DFT results

Within LDA, Ti$_3$Ta$_6$Mo$_2$W [Immm] (remark: doubtful: it includes the strain energy of another functional's geometry) is found to have a mixing enthalpy with respect to Immm TiTa$_2$Mo and Immm TiTa$_2$W of 0.734 meV atom⁻¹.